Computed values

amorphous 63.6SnO₂·13.6Ga₂O₃·22.7ZnO by r²SCAN+rVV10 (remark: a learned potential made the glass) -> gravimetric density 6.150 g/cm^3, E 118.359 GPa, average cation coordination number 5.320, mean nearest-neighbour bond distance 2.018 angstrom, energy of formation from the elements -1.783 eV per atom
amorphous Ga₅Ge₃₁Si₁₆Te₄₈ by a learned potential -> specific mass 4.859 g/cm^3, total atom concentration 31.893 atoms/nm³, average CN 3.129
amorphous Hf51Zr25Al14Ti10 oxide by r²SCAN+rVV10 (remark: a learned potential made the glass) -> gravimetric density 7.351 g/cm^3, E 154.126 GPa, average cation coordination number 6.163, mean nearest-neighbour bond distance 2.068 angstrom, energy of formation from the elements -3.614 eV per atom
amorphous 26.7Y₂O₃·51.9ZrO₂·21.5La₂O₃ by r²SCAN+rVV10 (remark: a learned potential made the glass) -> specific mass 5.61 g/cm^3